Computed values

According to ωB97M-V//ωB97X-D3(BJ), the electron-induced loss of a singly charged chlorine cation from gas-phase PH$_{2}$Cl leaving neutral PH$_{2}$ and 2 free electrons (remark: not checked against measurements) has a thermodynamic energy threshold E$_{thr}$ at 0 K of 16.37 eV. According to ωB97M-V//ωB97X-D3(BJ), the Zr(SH)$_{3}$⁻ (rearranged structure) + SH product channel of electron attachment to Zr(SH)$_{4}$ in the gas phase (remark: not checked against measurements) has a thermodynamic energy threshold E$_{thr}$ at 0 K of 0.47 eV. According to B2GP-PLYP-D3(BJ)//ωB97X-D3(BJ), the Pd(PF$_{3}$)$_{2}$⁺ + PF$_{3}$⁻ channel in the electron-impact ion-pair dissociation of gas-phase Pd(PF$_{3}$)$_{3}$ (remark: not checked against measurements) has a thermodynamic energy threshold E$_{thr}$ at 0 K of 10.08 eV. According to ωB97M-V//ωB97X-D3(BJ), the gas-phase ion-pair formation e⁻ + HNEt2 → CH3CH2NHCH2⁺ + CH3⁻ + e⁻ (parent molecule: diethylamine) (remark: not checked against measurements) has a thermodynamic energy threshold E$_{thr}$ at 0 K of 9.09 eV. At the PBE0-D3(BJ)//ωB97X-D3(BJ) level, the gas-phase ion-pair formation e⁻ + AcOMe → OAc⁻ + CH3⁺ + e⁻ (parent molecule: methyl acetate) (remark: not checked against measurements) shows a thermodynamic energy threshold E$_{thr}$ at 0 K of 10.51 eV. According to r2SCAN-D4//ωB97X-D3(BJ), the gas-phase ion-pair formation e⁻ + SiHEt3 → SiHEt2⁺ + C2H5⁻ + e⁻ (remark: not checked against measurements) has a thermodynamic energy threshold E$_{thr}$ at 0 K of 10.38 eV. According to r2SCAN-D4//ωB97X-D3(BJ), the gas-phase dissociative electron attachment e⁻ + SnH3Ph → SnH2Ph⁻ + H (remark: not checked against measurements) has a thermodynamic energy threshold E$_{thr}$ at 0 K of 1.09 eV. According to B2GP-PLYP-D3(BJ)//ωB97X-D3(BJ), dissociative electron ionisation of an isolated MoI$_{3}$ molecule into MoI$_{2}$⁺, atomic iodine and 2 outgoing electrons (remark: not checked against measurements; includes a large, rough spin-orbit shift) has a thermodynamic energy threshold E$_{thr}$ at 0 K of 10.73 eV. At the r2SCAN-D4//ωB97X-D3(BJ) level, the gas-phase dissociative ionization e⁻ + GaMe2(dmp) → GaMe(dmp) + CH3⁺ + 2 e⁻ (dmp: 3-dimethylaminopropyl) (remark: not checked against measurements) shows a thermodynamic energy threshold E$_{thr}$ at 0 K of 13.20 eV. According to r2SCAN-D4//ωB97X-D3(BJ), the gas-phase ion-pair dissociation e⁻ + BCl$_{3}$(OH$_{2}$) → BCl$_{2}$(OH$_{2}$)⁺ + Cl⁻ + e⁻ (remark: not checked against measurements) has a thermodynamic energy threshold E$_{thr}$ at 0 K of 7.05 eV. According to r2SCAN-D4//ωB97X-D3(BJ), the gas-phase dissociative electron attachment e⁻ + Rh(acac)(C4H6) → Rh(acac)⁻ + 1,3-C4H6 (acac: acetylacetonato, ligand: butadiene) (remark: not checked against measurements; a ground state's spin is unsure) has a thermodynamic energy threshold E$_{thr}$ at 0 K of 2.64 eV. At the B2GP-PLYP-D3(BJ)//ωB97X-D3(BJ) level, the gas-phase dissociative electron attachment e⁻ + Hf(CH2tBu)Cl3 → Hf(CH2tBu)Cl2 + Cl⁻ (remark: not checked against measurements) shows a thermodynamic energy threshold E$_{thr}$ at 0 K of 1.93 eV. According to B2GP-PLYP-D3(BJ)//ωB97X-D3(BJ), the gas-phase DI process e⁻ + RhH(PF$_{3}$)$_{3}$ → 2e⁻ + RhH(PF$_{3}$)$_{2}$⁺ + PF$_{3}$ (remark: not checked against measurements) has a thermodynamic energy threshold E$_{thr}$ at 0 K of 10.06 eV. According to PBE0-D3(BJ)//ωB97X-D3(BJ), the gas-phase dissociative electron attachment e⁻ + RhCp(CO)(PF3) → RhCp(PF3)⁻ + CO (remark: not checked against measurements) has a thermodynamic energy threshold E$_{thr}$ at 0 K of 0.78 eV. According to CCSD(T)//ωB97X-D3(BJ), the electron-induced loss of a singly charged iodine cation from gas-phase ZnFI leaving neutral ZnF and 2 free electrons (remark: not checked against measurements) has a thermodynamic energy threshold E$_{thr}$ at 0 K of 13.53 eV. At the PBE0-D3(BJ)//ωB97X-D3(BJ) level, the gas-phase ion-pair dissociation e⁻ + CHClI → CClI⁺ + H⁻ + e⁻ (remark: not checked against measurements) shows a thermodynamic energy threshold E$_{thr}$ at 0 K of 11.71 eV. According to B2GP-PLYP-D3(BJ)//ωB97X-D3(BJ), the gas-phase dissociative ionization e⁻ + TaCl3(NEtMe) → TaCl2(NEtMe) + Cl⁺ + 2 e⁻ (remark: not checked against measurements; a ground state's spin is unsure) has a thermodynamic energy threshold E$_{thr}$ at 0 K of 17.59 eV. According to r2SCAN-D4//ωB97X-D3(BJ), the gas-phase ion-pair formation e⁻ + PO(OH) → PO⁺ + OH⁻ + e⁻ (remark: not checked against measurements) has a thermodynamic energy threshold E$_{thr}$ at 0 K of 11.65 eV. At the ωB97M-V//ωB97X-D3(BJ) level, the gas-phase dissociative ionization e⁻ + Mo(NtBu)(OH) → Mo(NtBu) + OH⁺ + 2 e⁻ (remark: not checked against measurements; a ground state's spin is unsure) shows a thermodynamic energy threshold E$_{thr}$ at 0 K of 18.00 eV. According to CCSD(T)//ωB97X-D3(BJ), the gas-phase dissociative ionization e⁻ + GaCl(NMe2) → Ga(NMe2)⁺ + Cl + 2 e⁻ (remark: not checked against measurements) has a thermodynamic energy threshold E$_{thr}$ at 0 K of 9.95 eV. According to CCSD(T)//ωB97X-D3(BJ), the gas-phase ion-pair formation e⁻ + Si(NH2)(OMe) → Si(NH2)⁺ + OCH3⁻ + e⁻ (remark: not checked against measurements) has a thermodynamic energy threshold E$_{thr}$ at 0 K of 9.93 eV. According to B2GP-PLYP-D3(BJ)//ωB97X-D3(BJ), the gas-phase dissociative ionization e⁻ + HfHF2 → HfHF + F⁺ + 2 e⁻ (remark: not checked against measurements) has a thermodynamic energy threshold E$_{thr}$ at 0 K of 24.47 eV. According to B2GP-PLYP-D3(BJ)//ωB97X-D3(BJ), the gas-phase dissociative ionization e⁻ + AsMe2(NCO) → AsMe2⁺ + NCO + 2 e⁻ (remark: not checked against measurements) has a thermodynamic energy threshold E$_{thr}$ at 0 K of 11.44 eV. At the ωB97M-V//ωB97X-D3(BJ) level, the gas-phase ion-pair formation e⁻ + styrene → Ph⁻ + C2H3⁺ + e⁻ (remark: not checked against measurements) shows a thermodynamic energy threshold E$_{thr}$ at 0 K of 12.27 eV. According to B2GP-PLYP-D3(BJ)//ωB97X-D3(BJ), the gas-phase dissociative ionization e⁻ + WOCl4(SMe2) → WOCl3(SMe2) + Cl⁺ + 2 e⁻ (remark: not checked against measurements) has a thermodynamic energy threshold E$_{thr}$ at 0 K of 15.41 eV. According to B2GP-PLYP-D3(BJ)//ωB97X-D3(BJ), the gas-phase dissociative ionization e⁻ + SiF3(dmp) → SiF2(dmp)⁺ + F + 2 e⁻ (dmp: 3-dimethylaminopropyl) (remark: not checked against measurements) has a thermodynamic energy threshold E$_{thr}$ at 0 K of 11.17 eV. At the PBE0-D3(BJ)//ωB97X-D3(BJ) level, the gas-phase dissociative electron attachment e⁻ + Zr(OtBu) → Zr + OtBu⁻ (remark: not checked against measurements; an atom's spin-orbit lowering may be too small) shows a thermodynamic energy threshold E$_{thr}$ at 0 K of 3.20 eV. At the r2SCAN-D4//ωB97X-D3(BJ) level, the gas-phase dissociative ionization e⁻ + AsCl → As + Cl⁺ + 2 e⁻ (remark: not checked against measurements) shows a thermodynamic energy threshold E$_{thr}$ at 0 K of 16.32 eV. According to ωB97M-V//ωB97X-D3(BJ), the gas-phase ion-pair formation e⁻ + SiPhF3 → SiPhF2⁺ + F⁻ + e⁻ (remark: not checked against measurements) has a thermodynamic energy threshold E$_{thr}$ at 0 K of 10.65 eV. At the B2GP-PLYP-D3(BJ)//ωB97X-D3(BJ) level, the gas-phase ion-pair formation e⁻ + As(vinyl)2 → As(vinyl)⁻ + C2H3⁺ + e⁻ (remark: not checked against measurements) shows a thermodynamic energy threshold E$_{thr}$ at 0 K of 10.60 eV. According to r2SCAN-D4//ωB97X-D3(BJ), the electron-induced loss of a singly charged hydrogen cation from gas-phase CF$_{3}$OH leaving neutral CF$_{3}$O and 2 free electrons (parent molecule: trifluoromethanol) has a thermodynamic energy threshold E$_{thr}$ at 0 K of 18.41 eV. According to PBE0-D3(BJ)//ωB97X-D3(BJ), the gas-phase dissociative electron attachment e⁻ + ZrCp(OH)3 → ZrCp(OH)2 + OH⁻ (remark: not checked against measurements) has a thermodynamic energy threshold E$_{thr}$ at 0 K of 3.31 eV.